Computed values

We ran SevenNet-0 (machine-learned potential) on MnPd2PtNi4 [P4/mmm] and found that its Hill-averaged shear modulus GH is 61.68 GPa, its VRH Young's modulus is 165.9 GPa, its stiffness matrix element C11 is 219.9 GPa, its stiffness matrix element C12 is 150.2 GPa, its stiffness matrix element C13 is 159.8 GPa and its stiffness matrix element C33 is 222.9 GPa.
We ran SevenNet-0 (machine-learned potential) on WAs4 [C2/c] (remark: doubtful: it relaxed to a cell whose proportions differ from the given one's by over 8%) and found that its Hill-averaged shear modulus GH is 12.65 GPa, its VRH Young's modulus is 36.30 GPa, its Poisson's ratio νH in the Hill approximation is 0.435, its longitudinal wave velocity of the polycrystalline aggregate is 3.696 km s⁻¹, its S-wave velocity of the polycrystalline material is 1.254 km s⁻¹ and its Debye temperature from elastic constants is 156.6 K.